First-principles data

| Compound | System | Method | Remark | Result |
|---|---|---|---|---|
| H-covered Ge(111) | band of the Ge-H stretch of GeH bonded to three Ge (one mode per cell) at the reacting site before the step AsH3(g) + H* → AsH2* + H2(g) (at a surface Ge atom), 1.2 nm² cell | rev-vdW-DF2 | - | mean bond distance of the stretching bonds 1.560 Å |
| clean Si(111)-2×2 with adatoms | band of the antisymmetric C-H stretch of CH3 bonded to Si (2 modes per cell) at the reacting site after the step SiH3CH3(g) → SiH2CH3* + H* (at an adatom and the nearest rest atom (bare Si and bare Si)), in-plane cell area of 1.5 nm² | PBEsol | the product may have lower forms | mean bond distance of the stretching bonds 1.104 Å |
| amorphous SiO$_2$ with a surface OH density of 4.1 nm⁻² | band of the antisymmetric Si-O stretch of O bonded to two Si (one mode per cell) at the reacting site before the step O-SiHCl2* + H2O → O-SiHCl(OH)* + HCl (earlier: SiHCl3 binds at O-H and loses Cl as HCl), in-plane cell area of 1.5 nm² | rev-vdW-DF2 | one small patch, and a learned potential made the glass | mean bond distance of the stretching bonds 1.626 Å |
| β-Si$_3$N$_4$(0001) (NH$_2$: 6.0 nm⁻², NH: 6.0 nm⁻²) | band of the N-H stretch of hydrogen-bonded NH bonded to two Si (the higher in wavenumber of 2 such; one mode per cell) at the reacting site after the step N-H* + SiH2I2 → N-SiH2I* + HI, in-plane cell area of 1.5 nm² | r2SCAN+rVV10 | the product may have lower forms | mean bond distance of the stretching bonds 1.025 Å; Cartesian interatomic force constant along the bond 36.5 eV/Å²; d(H···N) 2.13 Å |
| (10$\bar{1}$0) face of AlN whose topmost Al atoms each carry one NH$_2$ and whose topmost N atoms each carry one H | band of the Al-N stretch of NH bonded to Al and Hf (mixed with the motion of the slab's own bonds; one mode per cell) at the reacting site after the step N-H* + Hf(NMe2)4 → N-Hf(NMe2)3* + HNMe2, in-plane cell area of 0.9 nm² | PBEsol | the product may have lower forms | mean bond distance of the stretching bonds 1.825 Å |
| hydroxylated monoclinic HfO2(-111), with 2.3 terminal OH, 2.3 bridging OH and 2.3 H2O per nm² | band of the Hf-O stretch of OH bonded to Hf (3 modes per cell), 1.3 nm² cell | rev-vdW-DF2 | - | mean bond distance of the stretching bonds 2.107 Å |
| otherwise H-covered 4H-SiC(000-1) with bilayer steps | band of the antisymmetric Si-H stretch of SiH3 bonded to Si (one mode per cell) at the reacting site after the step SiH4(g) → SiH3* + H* (at an atom of a step's edge and the lower terrace's nearest (bare Si and bare C); with very narrow terraces), in-plane cell area of 2.6 nm² | r2SCAN+rVV10 | the product may have lower forms | mean bond distance of the stretching bonds 1.487 Å; Cartesian interatomic force constant along the bond 16.4 eV/Å² |